Calculated properties

Crystal, Space group, Case, lab value, Functional, Remark, Result
(10-10) hexagonal Sr3PdSn3Bi2 surface, "P-62m, no. 189", d_slab = 7.1 Å, -, PBEsol, doubtful, vacuum work function 2.79 eV
orthorhombic TiV3S8, "Immm, no. 71", -, -, HSE06, doubtful: it includes the strain energy of another functional's geometry, alloy formation enthalpy from the P42/mnm parent compounds TiS2 and VS2 8.994 meV per atom
trigonal triuranium octoxide, "P-31m, no. 162", -, "U3O8 (Amm2): formation enthalpy -854.4 kcal/mol (298 K, combustion calorimetry)", OFR2, doubtful: it includes the strain energy of another functional's geometry, E_f -3.06 eV atom⁻¹
tetragonal vanadium disulfide, "P4_2/mnm, no. 136", -, -, LDA, -, density of states N(E) averaged over approximately EF ± 0.4 eV 0.817 states/eV per atom
monoclinic ordered Zr0.25Ti0.75SSe, "Cm, no. 8", -, -, vdW-DF-C09, -, calculated VBM–CBM gap 0.00 eV
orthorhombic Mo4Co3, "Cmmm, no. 65", "neutral Co-on-Mo antisite defect (14-fold site), calculated in a cell of 28 atoms", -, r2SCAN+rVV10, -, density of states N(E) averaged over approximately EF ± 0.4 eV 1.004 states/eV per atom; spin polarization ratio near the Fermi energy -16.66 %; total magnetic moment per cell 21.36 μB; largest local spin magnetic moment μ_spin 1.761 μB
Ti3WNi2, P4/mmm, -, -, EAM (force field), doubtful: it relaxed to a cell whose proportions differ from the given one's by over 8%, incompressibility 150 GPa
CoCu5Al, I4mm, -, -, SevenNet-0 (machine-learned potential), -, incompressibility 155 GPa
triclinic HgGa2Se3Te, "P1, no. 1", "neutral Ga vacancy defect (site 2 of 2), calculated in a cell of 35 atoms", -, r2SCAN+D3(BJ)-ATM, -, total magnetic moment per cell 1 μB; largest local spin magnetic moment μ_spin 0.309 μB
Cu2HfS2Se, C2/m, "(001) surface, 13.3 Å film", -, MACE-MPA-0 (machine-learned potential), -, surface energy γ 0.35 J m-2
tetragonal ordered CaPd2Sn0.5Si1.5, "P-4m2, no. 115", "Si-site Ge (5-fold site), site fraction 1/12", -, r2SCAN-L, -, density of states N(E) averaged over approximately EF ± 0.4 eV 0.470 states/eV per atom
tetragonal Cr3Si4, "I4/mmm, no. 139", -, -, r2SCAN, -, E_f -0.19 eV atom⁻¹
rhombohedral Sn2In3AuS8, "R3m, no. 160", "neutral Sn vacancy defect (4-fold site), vs. pure elements, 28 atoms/cell", -, r2SCAN, -, defect formation enthalpy ΔHf 0.54 eV
(100) tetragonal Rh3Sn surface, "I4/mmm, no. 139", d_slab = 5.9 Å, -, r2SCAN+rVV10, -, vacuum work function 4.78 eV
rhombohedral ordered KTa0.75Nb0.25O3, "R-3m, no. 166", "K-site Ca (site 1 of 2), site fraction 1/8", -, rMS-RPBEl, doubtful: it includes the strain energy of another functional's geometry, ΔE_sub -1.90 eV
KCN, Cc, "(010) surface, 6.5 Å film", -, PBEsol, -, surface energy γ 0.19 J m-2
orthorhombic ordered AlP0.5Sb0.5, "Pmc2_1, no. 26", -, -, HSE06, -, V/N 24.5 Å3/atom
Cu2ZnSiO4, C2/m, "(010) surface, 4.2 Å film", -, HSE12, -, valence band maximum below the vacuum level 5.79 eV
LaTa2Fe3, P4/mmm, "(110) surface, 6.4 Å film", -, AM05, -, density of states N(E) averaged over approximately EF ± 0.2 eV 1.339 states/eV per atom; spin polarization ratio near the Fermi energy -49.80 %; largest local spin magnetic moment μ_spin 1.660 μB
RbScO2, -, "(110) slab, ~10 Å thick, indexed on the ordered crystal's axes, outermost Rb replaced by K", -, PBEsol, -, calculated VBM–CBM gap 2.89 eV
(100) tetragonal IrRhNi2 surface, "I-4m2, no. 119", d_slab = 7.2 Å, -, LDA, -, calculated VBM–CBM gap 0.00 eV
(10-10) trigonal MgPb2Se3 surface, "P-3m1, no. 164", d_slab = 7.2 Å, -, SG4, -, calculated VBM–CBM gap 1.02 eV
TaWS2Se2, Cm, "sheet, 1 layer", -, TM, doubtful, vacuum work function 5.74 eV
ZrTiTe4, P2/m, "Ni substituting for Ti, 1 in 4", -, rVV10, -, density of states N(E) averaged over approximately EF ± 0.4 eV 0.545 states/eV per atom
MgLaSn, I4/mmm, "neutral Sn vacancy, 30-atom cell, from the pure elements", -, r2SCAN, -, defect formation enthalpy ΔHf 2.83 eV
TiSe, Pnma, "(110) surface, 4.5 Å film", -, r2SCAN+SOC, -, density of states N(E) averaged over approximately EF ± 0.2 eV 1.048 states/eV per atom
ScIrGa, Pnma, "(001) surface, 3.7 Å film", -, PET-OMat-S (machine-learned potential), -, surface energy γ 1.39 J m-2
trigonal Ru3Rh2Co5, "P3m1, no. 156", "Co-site Au (site 3 of 5), x_Au = 20%", -, PBEsol, -, spin polarization ratio near the Fermi energy 0.74 %; largest local spin magnetic moment μ_spin 1.744 μB
La2Ni3Si2, -, "(001) slab, ~12 Å thick, indexed on the ordered crystal's axes, outermost Ni replaced by Cu", -, PBEsol, -, density of states N(E) averaged over approximately EF ± 0.2 eV 0.781 states/eV per atom
(010) monoclinic Sn2Si5C surface, "Cm, no. 8", d_slab = 7.7 Å, -, LDA, doubtful: it includes the strain energy of another functional's geometry, surface energy γ 1.30 J m-2
trigonal LaCu2InO4, "P-3m1, no. 164", -, -, HSE06, -, calculated VBM–CBM gap 1.61 eV
Sr2CaIr, Pnma, -, -, optB88-vdW, doubtful: it includes the strain energy of another functional's geometry, E_f -0.26 eV atom⁻¹